DFT results

Task: estimate the r2SCAN result for NaClO4·H2O (space group C2/c).
Answer: computed energy gap 6.32 eV

Q: What does GW (G0W0@r²SCAN) give for BiAlO3 (space group R3m)?
A: The computed energy gap is 4.26 eV.

Task: estimate the HSE06 result for Rb2ThBr4F2 (space group C2/m).
Answer: computed energy gap 5.10 eV

Q: What does HSE06 give for Pb2MnOsO8 (space group Cmmm)?
A: The computed energy gap is 0.00 eV.

Q: What does r²SCAN+rVV10 give for KPb2Cl6 (space group P42/mnm)?
A: The computed energy gap is 0.00 eV.

Q: What does HSE06 give for NaBaIF2 (space group P4mm)?
A: The computed energy gap is 5.53 eV.

Task: estimate the HSE06 result for KSr4Sb3O12 (space group Im-3m).
Answer: computed energy gap 4.19 eV

Task: estimate the HSE06 result for AgInTeS (space group I212121).
Answer: computed energy gap 1.20 eV

Q: What does HSE06 give for K3La3PaS8 (space group R-3m)?
A: The computed energy gap is 1.80 eV.

Q: What does HSE06 give for K3Cu2MgF9 (space group P4/mmm)?
A: The computed energy gap is 2.18 eV.

Task: estimate the HSE06 result for Mg(IO3)2·4H2O (space group P21/c).
Answer: computed energy gap 5.69 eV

Task: estimate the r2SCAN result for CoNi5 (space group C2/m).
Answer: computed energy gap 0.00 eV

Task: estimate the HSE06 result for Ba2NiTe4O10Cl2 (space group P-1).
Answer: computed energy gap 4.51 eV

Q: What does HSE06 give for K3BiCd2O6 (space group C2/m)?
A: The computed energy gap is 2.54 eV.

Q: What does HSE06 give for Cs2Ce2NpS6 (space group C2/m)?
A: The computed energy gap is 2.37 eV.

Task: estimate the HSE06 result for SrAg3Pd4O12 (space group Im-3).
Answer: computed energy gap 0.00 eV

Q: What does r2SCAN give for CsWSbO6 (space group Ima2)?
A: The computed energy gap is 3.36 eV.

Q: What does HSE06 give for SrHCl3 (space group P21/c)?
A: The computed energy gap is 6.88 eV.

Task: estimate the r²SCAN+U result for NiSeO2 (space group Pm).
Answer: computed energy gap 0.00 eV

Task: estimate the r²SCAN+rVV10 result for Cs2SrBrCl3 (space group Immm).
Answer: computed energy gap 5.29 eV

Q: What does r2SCAN give for BaPt2In9 (space group P6/mmm)?
A: The computed energy gap is 0.00 eV.

Q: What does HSE06 give for CaFeO2Cl (space group C2/m)?
A: The computed energy gap is 3.72 eV.

Task: estimate the HSE06 result for MgZnSe2 (space group I-42d).
Answer: computed energy gap 3.06 eV

Task: estimate the r²SCAN+rVV10 result for FrNaIn2Bi2 (space group P-3m1).
Answer: computed energy gap 0.00 eV

Task: estimate the HSE06 result for Cu2C2N3H2Br2 (space group C2/c).
Answer: computed energy gap 1.65 eV

Q: What does HSE06 give for strontium orthoborate (space group R-3c)?
A: The computed energy gap is 6.29 eV.

Task: estimate the r2SCAN result for Sr3CaIr8 (space group R3m).
Answer: computed energy gap 0.00 eV

Task: estimate the HSE06 result for Li4PoO4 (space group Cmcm).
Answer: computed energy gap 3.08 eV

Task: estimate the HSE06 result for FrAsTeO6 (space group P312).
Answer: computed energy gap 4.61 eV

Q: What does HSE06 give for Na3NiCr3S8 (space group R-3m)?
A: The computed energy gap is 0.89 eV.

Q: What does r2SCAN give for Y2V4Ga3C3 (space group C2/c)?
A: The computed energy gap is 0.00 eV.

Task: estimate the HSE06 result for V2AtBr5 (space group C2).
Answer: computed energy gap 1.93 eV